Mo3Al in Pm-3n, Mg migration by the vacancy mechanism, on Mo's site, paired with a vacancy of Mo by PBEsol on r2SCAN geometries (remark: not checked against measurements) → vacancy–solute binding energy, positive for attraction 1.11 eV
intermetallic Ni2Al3 in #164, vacancy-mediated palladium diffusion, on Ni's site, paired with a vacancy of Ni by optB86b-vdW on r2SCAN geometries (remark: not checked against measurements) → vacancy–solute binding energy, positive for attraction 0.04 eV
IrO2 (iridium(IV) oxide) in #136, vacancy-mediated potassium diffusion, on Ir's site, paired with a vacancy of Ir by optB86b-vdW on r2SCAN geometries (remark: not checked against measurements; a structure wasn't relaxed in its final electronic state; the host rearranges differently round the pair and the lone vacancy) → vacancy–solute binding energy, positive for attraction 0.74 eV
MoC (molybdenum monocarbide) in #187, vacancy-mediated rhodium diffusion, on Mo's site, paired with a vacancy of Mo by RPBE on r2SCAN geometries (remark: not checked against measurements) → vacancy–solute binding energy, positive for attraction 0.50 eV
VN (vanadium(III) nitride) in #187, vacancy-mediated scandium diffusion, on V's site, paired with a vacancy of V by PBEsol on r2SCAN geometries (remark: not checked against measurements; a structure wasn't relaxed in its final electronic state) → vacancy–solute binding energy, positive for attraction 0.67 eV
NbAl3 (niobium trialuminide) in #139, vacancy-mediated indium diffusion, on Al's site, paired with a vacancy of Al by optB86b-vdW on r2SCAN geometries (remark: not checked against measurements) → vacancy–solute binding energy, positive for attraction 0.14 eV
RhSi (rhodium monosilicide) in #62, vacancy-mediated aluminum diffusion, on Si's site, paired with a vacancy of Si, axes b < a < c by PBEsol on r2SCAN geometries (remark: not checked against measurements) → vacancy–solute binding energy, positive for attraction 0.04 eV
PtAl2 (platinum dialuminide) in #225, vacancy-mediated lithium diffusion, on Al's site, paired with a vacancy of Al by optB86b-vdW on r2SCAN geometries (remark: not checked against measurements) → vacancy–solute binding energy, positive for attraction 0.00 eV
intermetallic OsAl in #221, vacancy-mediated cadmium diffusion, on Al's site, paired with a vacancy of Al by PBEsol on r2SCAN geometries (remark: not checked against measurements; in the lowest pair an atom of Os has filled the Al vacancy and left its own site empty) → vacancy–solute binding energy, positive for attraction 0.72 eV
WSi2 (tungsten silicide) in #139, vacancy-mediated gallium diffusion, on Si's site, paired with a vacancy of Si by PBEsol on r2SCAN geometries (remark: not checked against measurements; may not be converged with the cell's size) → vacancy–solute binding energy, positive for attraction -0.14 eV
TiTaN2 in I41/amd, Ga migration by the vacancy mechanism, an ordered alloy, on N's site, paired with a vacancy of N by optB86b-vdW on r2SCAN geometries (remark: not checked against measurements) → vacancy–solute binding energy, positive for attraction 0.65 eV
Ti3SiC2 in P63/mmc, Sc migration by the vacancy mechanism, on Si's site, paired with a vacancy of Si by optB86b-vdW on r2SCAN geometries (remark: not checked against measurements) → vacancy–solute binding energy, positive for attraction -0.09 eV
Mo2C (molybdenum hemicarbide) in #60, vacancy-mediated rhodium diffusion, on Mo's site, paired with a vacancy of Mo, axes a < c < b by DFT-r2SCAN (remark: not checked against measurements) → vacancy–solute binding energy, positive for attraction 0.46 eV
NbN (niobium(III) nitride) in #187, vacancy-mediated platinum diffusion, on N's site, paired with a vacancy of N by DFT-r2SCAN (remark: not checked against measurements) → vacancy–solute binding energy, positive for attraction 0.76 eV
intermetallic RuTi in #221, vacancy-mediated yttrium diffusion, starting from Y on Ru's site and a vacancy of Ru, whose lowest pair has Y moved to Ti's site by PBEsol on r2SCAN geometries (remark: not checked against measurements; a structure wasn't relaxed in its final electronic state; may not be converged with the cell's size; the host rearranges differently round the pair and the lone vacancy) → vacancy–solute binding energy, positive for attraction 1.01 eV
HfC (hafnium(IV) carbide) in #225, vacancy-mediated cobalt diffusion, on C's site, paired with a vacancy of C by RPBE on r2SCAN geometries (remark: not checked against measurements) → vacancy–solute binding energy, positive for attraction 0.11 eV